Q: What does PW6B95-D3(BJ)//ωB97X-D3(BJ) give for the exchange reaction TiHCl3(g) + SiH4(g) → TiH2Cl2(g) + SiH3Cl(g) (remark: not checked against measurements)?
A: The enthalpy change from reactants to products at 298 K is 111.6 kJ mol⁻¹.

Q: What does PBE0-D3(BJ)//ωB97X-D3(BJ) give for the gas-phase protolysis Sc(Me-amd)Cp2 + HI → Sc(Me-amd)CpI + CpH (Me-amd: N,N'-dimethylacetamidinate) (remark: the same calculation in ωB97M-V missed its lab check on transition metals' reaction enthalpies)?
A: The enthalpy change from reactants to products at 298 K is -29.6 kJ mol⁻¹.

Task: estimate the r2SCAN-D4//ωB97X-D3(BJ) result for the gas-phase abstraction Cu(Me-amd) + OH → Cu(CH3NC(CH2)NCH3) + H2O (Me-amd: N,N'-dimethylacetamidinate) (remark: the same calculation in ωB97M-V missed its lab check on transition metals' reaction enthalpies).
Answer: enthalpy change from reactants to products at 298 K -100.3 kJ mol⁻¹

Task: estimate the PW6B95-D3(BJ)//ωB97X-D3(BJ) result for the gas-phase proton-transfer reaction TiH(CH3)Cl2 + H2 → TiH2(CH3)Cl + HCl (remark: the same calculation in ωB97M-V missed its lab check on transition metals' reaction enthalpies).
Answer: enthalpy change from reactants to products at 298 K 197.9 kJ mol⁻¹

Q: What does PBE0-D3(BJ)//ωB97X-D3(BJ) give for the gas-phase ligand exchange CoCl2 + SiH3N(CH3)2 → Co(N(CH3)2)Cl + SiH3Cl (remark: not checked against measurements)?
A: The enthalpy change from reactants to products at 298 K is 32.5 kJ mol⁻¹.

Q: What does PW6B95-D3(BJ)//ωB97X-D3(BJ) give for the gas-phase reaction MoF6 + Si(NH2)4 → Mo(NHSi(NH2)3)F5 + HF (second reactant: a molecular model of an amino group; surface modeled: silicon nitride) (remark: not checked against measurements; the new group bends back onto the metal, which a surface may not allow)?
A: The enthalpy change from reactants to products at 298 K is -12.0 kJ mol⁻¹.

Q: What does PW6B95-D3(BJ)//ωB97X-D3(BJ) give for the formation of Nb(CH3O)4(HCHO) and H2O from Nb(CH3O)5 and OH via gas-phase abstraction (remark: the same calculation in ωB97M-V missed its lab check on transition metals' reaction enthalpies)?
A: The enthalpy change from reactants to products at 298 K is -108.0 kJ mol⁻¹.

Task: estimate the PW6B95-D3(BJ)//ωB97X-D3(BJ) result for the gas-phase reaction MoO2Br2 + Si(NH2)4 → MoO2(NH2)Br + SiBr(NH2)3 (second reactant: a molecular model of an amino group; surface modeled: silicon nitride) (remark: not checked against measurements; the pair has a much lower bound form, so the molecule may stay on the site instead).
Answer: enthalpy change from reactants to products at 298 K 8.9 kJ mol⁻¹

Q: What does PW6B95-D3(BJ)//ωB97X-D3(BJ) give for the gas-phase protolysis WO(CH3O)2F2 + CH3OH → WO(CH3O)3F + HF (remark: the same calculation in ωB97M-V missed its lab check on transition metals' reaction enthalpies)?
A: The enthalpy change from reactants to products at 298 K is 17.8 kJ mol⁻¹.

Q: What does r2SCAN-D4//ωB97X-D3(BJ) give for the gas-phase proton-transfer reaction ScBr3 + PH3 → Sc(PH2)Br2 + HBr (remark: the same calculation in ωB97M-V missed its lab check on transition metals' reaction enthalpies)?
A: The enthalpy change from reactants to products at 298 K is 156.9 kJ mol⁻¹.

Task: estimate the CCSD(T)//ωB97X-D3(BJ) result for the exchange reaction GaF3(g) + Ga(CH3)3(g) → Ga(CH3)F2(g) + Ga(CH3)2F(g) (remark: not checked against measurements).
Answer: enthalpy change from reactants to products at 298 K -68.5 kJ mol⁻¹

Task: estimate the ωB97M-V//ωB97X-D3(BJ) result for the exchange reaction Ti(CH3)3Br(g) + Al(CH3)3(g) → Ti(CH3)4(g) + Al(CH3)2Br(g) (remark: not checked against measurements).
Answer: enthalpy change from reactants to products at 298 K 29.4 kJ mol⁻¹, ΔG of reaction at 100 °C and 1 bar 29.7 kJ mol⁻¹, ΔG of reaction at 200 °C and 1 bar 29.7 kJ mol⁻¹, ΔG of reaction at 300 °C and 1 bar 29.5 kJ mol⁻¹ and ΔG of reaction at 400 °C and 1 bar 29.4 kJ mol⁻¹

Task: estimate the PBE0-D3(BJ)//ωB97X-D3(BJ) result for the gas-phase proton-transfer reaction TiF2I2 + HF → TiF3I + HI (remark: the same calculation in ωB97M-V missed its lab check on transition metals' reaction enthalpies).
Answer: enthalpy change from reactants to products at 298 K -32.0 kJ mol⁻¹

Task: estimate the ωB97M-V//ωB97X-D3(BJ) result for the gas-phase abstraction Rh(EtCp)(CO)2 + O → Rh(cyclo[C(CH2CH2)CHCHCHCH])(CO)2 + OH (remark: this method missed its lab check on transition metals' reaction enthalpies).
Answer: enthalpy change from reactants to products at 298 K -6.6 kJ mol⁻¹, ΔG of reaction at 100 °C and 1 bar -18.8 kJ mol⁻¹, ΔG of reaction at 200 °C and 1 bar -22.5 kJ mol⁻¹, ΔG of reaction at 300 °C and 1 bar -26.4 kJ mol⁻¹ and ΔG of reaction at 400 °C and 1 bar -30.4 kJ mol⁻¹

Q: What does r2SCAN-D4//ωB97X-D3(BJ) give for the gas-phase proton-transfer reaction Sn(CH3)2(NH2)2 + NH3 → Sn(CH3)(NH2)3 + CH4?
A: The enthalpy change from reactants to products at 298 K is -27.0 kJ mol⁻¹.

Task: estimate the r2SCAN-D4//ωB97X-D3(BJ) result for the gas-phase proton-transfer reaction AlH(C2H5)2 + H2 → AlH2(C2H5) + C2H6.
Answer: enthalpy change from reactants to products at 298 K -18.7 kJ mol⁻¹

Task: estimate the PBE0-D3(BJ)//ωB97X-D3(BJ) result for the gas-phase protolysis TaH3Cp2 + HCOOH → TaH3(HCOO)Cp + CpH (remark: the same calculation in ωB97M-V missed its lab check on transition metals' reaction enthalpies).
Answer: enthalpy change from reactants to products at 298 K 90.0 kJ mol⁻¹

Task: estimate the PW6B95-D3(BJ)//ωB97X-D3(BJ) result for the exchange reaction WH2Cl4(g) + SiH4(g) → WH3Cl3(g) + SiH3Cl(g) (remark: not checked against measurements).
Answer: enthalpy change from reactants to products at 298 K -39.2 kJ mol⁻¹

Task: estimate the CCSD(T)//ωB97X-D3(BJ) result for the gas-phase silylation reaction HfI4 + SiH2Cl2 → Hf(SiHCl2)I3 + HI (remark: not checked against measurements; an atom bridges the metal and another atom in the product).
Answer: enthalpy change from reactants to products at 298 K 182.1 kJ mol⁻¹

Task: estimate the r2SCAN-D4//ωB97X-D3(BJ) result for the gas-phase protolysis BBr3 + CH3CH(CH3)OH → BBr2OCH(CH3)2 + HBr.
Answer: enthalpy change from reactants to products at 298 K -82.3 kJ mol⁻¹

Q: What does CCSD(T)//ωB97X-D3(BJ) give for the gas-phase proton-transfer reaction SiHF(CH3)2 + HF → SiHF2CH3 + CH4?
A: The enthalpy change from reactants to products at 298 K is -152.8 kJ mol⁻¹.

Q: What does r2SCAN-D4//ωB97X-D3(BJ) give for the gas-phase ligand exchange Al(CH3CH(CH3)O)(CH3)2 + Ga(CH3)3 → Al(CH3)3 + Ga(CH3CH(CH3)O)(CH3)2 (remark: not checked against measurements)?
A: The enthalpy change from reactants to products at 298 K is 54.3 kJ mol⁻¹.

Q: What does r2SCAN-D4//ωB97X-D3(BJ) give for the exchange reaction RuOF4(g) + SiH2Cl2(g) → RuOClF3(g) + SiH2ClF(g) (remark: not checked against measurements)?
A: The enthalpy change from reactants to products at 298 K is -79.7 kJ mol⁻¹.

Task: estimate the ωB97M-V//ωB97X-D3(BJ) result for the gas-phase abstraction IrH(PF3)4 + CH3 → Ir(PF3)4 + CH4 (remark: this method missed its lab check on transition metals' reaction enthalpies; strong spin-orbit coupling is left out).
Answer: enthalpy change from reactants to products at 298 K -87.1 kJ mol⁻¹, ΔG of reaction at 100 °C and 1 bar -85.8 kJ mol⁻¹, ΔG of reaction at 200 °C and 1 bar -85.0 kJ mol⁻¹, ΔG of reaction at 300 °C and 1 bar -83.9 kJ mol⁻¹ and ΔG of reaction at 400 °C and 1 bar -82.7 kJ mol⁻¹